DFT results

compound	space group	system	functional	remark	result
ordered Mg0.2Cd0.8S0.6Te0.4	R3m	on the lattice of MgZn4S3Te2	HSE06	-	calculated smallest direct gap 1.173 eV
Li3ClI2	Imm2	+0.75% biaxial strain in the (001) plane	r2SCAN	-	volume 28.4 Å³/atom
ordered TiZrGe0.5Si0.5	P4mm	-	PBEsol	-	formation energy -0.51 eV/atom
ordered Cd0.5Zn0.5SnSb2	I-4	-	SevenNet-l3i5 (machine-learned potential)	-	shear modulus (Hill average) 9.45 GPa; Young's modulus (Hill average) 26.18 GPa; elastic constant C11 47.10 GPa; elastic constant C12 33.49 GPa; elastic constant C13 33.36 GPa; elastic constant C33 48.25 GPa
ordered BaYAgSTe1.5Se0.5	Cm	-	r2SCAN	-	calculated band gap 1.27 eV
BaPtSn3	I4mm	-	r2SCAN	-	formation energy -0.74 eV/atom
W2AuPd3	Pmm2	+2.4% uniaxial strain along [001], other dimensions held	PBEsol	-	lowest optical phonon at the zone centre (negative if imaginary) 70.03 cm⁻¹
Cd3S2Te	P63mc	-	LAK	-	calculated band gap 0.50 eV
zinc telluride	P6422	-2.4% uniaxial strain along [1-100]	PBEsol	-	energy relative to the unstrained cell 3.587 meV/atom; uniaxial stress, positive in tension -1.674 GPa
CoEuMoP2	I-4m2	-	MACE-MPA-0 (machine-learned potential)	-	elastic constant C44 47.84 GPa; Poisson's ratio (Hill average) 0.195; longitudinal speed of sound in a polycrystal 3.865 km/s; transverse speed of sound in a polycrystal 2.380 km/s; elastic Debye temperature 307.4 K
AuInSb	P4/nmm	-	HSE06	-	calculated band gap 0.00 eV
ordered Ba0.5Sr0.5CdOS	P3m1	-	MACE-MPA-0 (machine-learned potential)	-	lowest optical phonon at the zone centre (negative if imaginary) 38.85 cm⁻¹
ordered Mg0.5Cd0.5S	R3m	-0.5% uniaxial strain along [0001]	PBEsol	without LO-TO splitting	highest zone-center phonon 337 cm-1
AlCaCu	P-6m2	-	LDA (VWN)	doubtful: it includes the strain energy of another functional's geometry	energy relative to the P-62m structure 78.17 meV/atom
ordered Sr0.5Ca0.5AgCuSi2	C222	-	PET-OMAD-S (machine-learned potential)	-	transverse speed of sound in a polycrystal 2.986 km/s; elastic Debye temperature 379.1 K
As3B2Ga4Sb3	P3m1	+1% biaxial strain in the (0001) plane	PBEsol+D3(BJ)	-	volume 22.1 Å³/atom
CuGaPt2	P4/mmm	-	TPSS	-	formation energy -0.51 eV/atom
ordered CaAuP0.5Sb0.5	P3m1	at 1 GPa	r2SCAN	-	lattice constant a 4.462 Å; lattice constant c 7.953 Å; density 7.591 g/cm³; mean distance to the nearest neighbour 2.778 Å; shortest distance from P to its first shell of neighbours 2.579 Å; longest distance from P to its first shell of neighbours 2.579 Å
In2La3Zn	P4/mmm	-	MS-B86bl	-	formation energy -0.49 eV/atom
CdGaBiSe	R3m	-	PET-OMat-S (machine-learned potential)	-	shear modulus (Hill average) 17.36 GPa; Young's modulus (Hill average) 45.10 GPa; elastic constant C11 64.42 GPa; elastic constant C12 25.56 GPa; elastic constant C13 21.39 GPa; elastic constant C33 70.69 GPa
ordered BaSn0.5Ge0.5O3	P21	-	HSE06	-	hole mass (harmonic mean over directions) 3.644 m_e; energy of mixing from BaGeO3 and BaSnO3 in the P212121 structure 19.04 meV/atom
Cd3S4Se2Zn3	P3m1	-	PBEsol	-	elastic Debye temperature 248.7 K
Ba2NbO6Ti	Fm-3m	at 4 GPa	PBEsol	-	resistivity at 300 K 13.6 μΩ cm
BiBrMgS2	C2/m	-	HSE06	-	formation energy -1.03 eV/atom